tetragonal Al4RhScSn (space group P4/mmm), +1% biaxial strain in the (100) plane / DFT-HSE06 / density of states within about 0.2 eV of the Fermi level 0.257 states/eV per atom / energy relative to the unstrained cell 2.364 meV/atom / mean in-plane stress, positive in tension 2.133 GPa
Al7N5As2 (space group R3m) / MACE-MPA-0 (machine-learned potential) / volume 13.8 Å³/atom
trigonal MoO6TaTi (space group P-31c) / DFT-r2SCAN / calculated band gap 0.59 eV
vacancy-ordered double perovskite Cl6PtRb2, +1% biaxial strain in the (001) plane / DFT-r2SCAN (remark: doubtful) / hole mass (harmonic mean over directions) 2.782 m_e
orthorhombic AgC2N3 (space group Pnma) / DFT-PBEsol (remark: doubtful) / electron effective mass 0.68 m_e
Ag2CdGeTe3S (space group P1), P1 order with 67% unlike pairs / DFT-PBEsol / volume 28.7 Å³/atom
tetragonal Au3Cd (space group I4/mmm), +1% uniaxial strain along [110] / DFT-r2SCAN / lattice constant a 4.180 Å / lattice constant c 8.303 Å / density 16.10 g/cm³ / mean distance to the nearest neighbour 2.939 Å / shortest distance from Cd to its first shell of neighbours 2.939 Å / longest distance from Cd to its first shell of neighbours 2.973 Å
β-quartz GeO2 / AFQMC / cohesive energy 4.905 eV/atom [measured: GeO2 (tetragonal, P42/mnm): cohesive energy = 4.9919 eV per atom (0 K)]